Computed values

Compound; Symmetry; Method; Bulk modulus [GPa]
SrSb3Se6; P2_1/m; r2SCAN+rVV10; 33
La4CO3; Cmmm; r2SCAN; 123